compound & case & functional & remark & result \\
\hline
the reaction H2* → 2 H* on Si-terminated Mo3Si(110) precovered with 8.9 Cl per nm² & 1.35 nm² cell & harmonic transition-state theory on rev-vdW-DF2 & this method missed its lab check on clean surfaces' barriers; the saddle has no imaginary mode on a rigid slab; the saddle is mainly another motion than the bond's breaking & log10 of the forward rate constant in s⁻¹ (200 °C) 4.1; log10 of the forward rate constant in s⁻¹ (300 °C) 4.9; log10 of the forward rate constant in s⁻¹ (400 °C) 5.5; log10 of the backward rate constant in s⁻¹ (300 °C, per site at unit coverages) 4.6; log10 of the reaction probability per collision from the gas (300 °C, if the layer doesn't block it) -6.4 \\
magnesium monoxide & interstitial hydrogen complexed with substitutional fluorine on the oxygen site, charge 0, C3v symmetry, atom: the defect's H, with 3 Mg and 1 F as neighbours & DFT (r2SCAN) & - & on-site force constant (stiffest axis, with all other atoms held) 9.57 eV/Å²; on-site force constant (middle axis, with all other atoms held) 9.54 eV/Å²; on-site force constant (softest axis, with all other atoms held) 6.79 eV/Å²; harmonic zero-point energy with H less that with D 82 meV \\
the gas-phase silylation MoBr4 + SiH2Cl2 → Mo(SiHCl2)Br3 + HBr & - & PW6B95-D3(BJ)//ωB97X-D3(BJ) & not checked against measurements & reaction enthalpy at 298 K 84.5 kJ/mol \\
gas-phase dissociation Y(OH)(OiPr)2⁺ → Y(OiPr)2 + OH⁺ & - & ωB97M-V//ωB97X-D3(BJ) & not checked against measurements & dissociation energy at 0 K 9.77 eV \\